Computed values

Formula & Symmetry & Functional & Remark & Result \\
\hline
bct indium & - & DFT-r2SCAN & - & energy of formation 0.00 eV/atom \\
hexagonal InGaO₃ (0001) covered by rhombohedral CdCl₂ (0001) & - & r2SCAN+rVV10 & - & work of separation 0.199 J/m²; shortest distance across 3.17 Å; interface dipole -0.139 eV \\
rhombohedral Ca₂AsI (0001) deposited on rhombohedral Sb₂Te₃ (0001) & - & r2SCAN+rVV10 with HSE06 band edges & - & valence offset (film less substrate) -0.375 eV; conduction offset (film less substrate) 1.52 eV \\
orthorhombic Si₂CN₄ (100) deposited on tetragonal MnF₂ (110) & - & r2SCAN+rVV10 with HSE06 band edges & - & valence offset (film less substrate) -1.04 eV; conduction offset (film less substrate) -0.0842 eV \\
NbZr₃C₄ & Pm3̄m & DFT-r2SCAN & - & energy of formation -0.91 eV/atom \\
tetragonal Sr₂ZnN₂ (001) deposited on cubic Si (100), coincidence cell 2 & - & r2SCAN+rVV10 with HSE06 band edges & - & valence offset (film less substrate) 0.000277 eV; conduction offset (film less substrate) 0.505 eV \\
hexagonal Ti (101̄0) covered by orthorhombic PdSi (011) & - & r2SCAN+rVV10 & - & work of separation 3.60 J/m²; shortest distance across 2.42 Å; contact potential 0.819 eV \\
β-SiB₃ (100) covered by α-Al (100) & - & r2SCAN+rVV10 & this method failed a lab check: work of separation & work of separation 2.59 J/m² \\
bilayer with phosphorene on top of ZrS₂ & - & r2SCAN+rVV10 with HSE06 band edges & unreliable, as it has next to no gap; this method failed a lab check: barrier for holes & hole barrier from the lower sheet into the upper -1.49 eV \\
Ni (111) on an A-type sesquioxide-type La₂O₃ (0001) substrate & - & r2SCAN+rVV10 & this method failed a lab check: a work of adhesion's change between two substrates & work of separation 1.38 J/m²; work of adhesion (at most twice the metal's surface energy) 1.38 J/m²; contact angle 116 degrees \\
fcc Pd (110) on an orthorhombic BaSiN₂ (010) substrate & - & r2SCAN+rVV10 with HSE06 band edges & this method failed a lab check: a barrier's change between two metals on one substrate & electron barrier 3.07 eV; hole barrier 1.07 eV \\
GaSb/Ga₀.₆₈₇₅Al₀.₃₁₂₅Sb heterojunction, (001) orientation, at the in-plane lattice constant of GaSb & - & HSE06 with spin–orbit coupling & - & electron barrier from the first layer into the second 0.256 eV; hole barrier from the first layer into the second 0.139 eV; calculated first layer's gap 0.589 eV; calculated second layer's gap 0.984 eV \\